GGA-PBE gives Co2Ni2PtSi3 (Pm) a density of states within about 0.2 eV of the Fermi level of 0.681 states/eV per atom, a spin polarisation near the Fermi level of -17.05 % and a largest spin moment on one atom of 0.823 μB.

DFT-LDA gives pyrite platinum diphosphide (remark: doubtful) a mean electron effective mass of 0.23 m_e.

PW91 predicts that MoN (molybdenum mononitride) (P6_3mc) (pressure 10 GPa, wurtzite (B4) input structure) (remark: doubtful: it includes the strain energy of another functional's geometry) has an enthalpy relative to the NiAs type structure of 344.2 meV/atom.

GGA-PBE gives NbVN2 (P3m1) (+2% uniaxial strain along [1-100]) a theoretical band gap of 0.00 eV.

MACE-MPA-0 (machine-learned potential) predicts that In2GaAl2P5 (Cm) (-3% biaxial strain in the (001) plane) has a volume of 22.3 Å³/atom.

GGA-PBEsol predicts that Ba2TiRuO6 (P4/mmm) ((001) plane strained biaxially by -1.5%) has a density of states within about 0.2 eV of the Fermi level of 0.365 states/eV per atom, an energy relative to the unstrained cell of 7.161 meV/atom and a mean in-plane stress, positive in tension of -5.897 GPa.

GGA-PBEsol predicts that SbTe4 (P4/mcc) has a volume of 31.1 Å³/atom.

SevenNet-0 (machine-learned potential) gives RhCoCuNi (Pmm2) (Pmm2 order with 50% unlike pairs) a volume of 12.1 Å³/atom.

r²SCAN predicts that KTaO3 (Pm-3m) (-3% biaxial strain in the (001) plane, other dimensions held) has a lowest optical phonon at the zone centre (negative if imaginary) of -121.0 cm⁻¹.

GGA-PBEsol predicts that Co2OTe (P3m1) has a volume of 14.7 Å³/atom.

DFT-LDA gives HfSnSi2O8 (I-4m2) a hole mass (harmonic mean over directions) of 2.229 m_e.

DFT-LDA gives InGaPSb (P3m1) a density of states within about 0.2 eV of the Fermi level of 0.164 states/eV per atom and a mean Fermi velocity of 3.531 10⁵ m/s.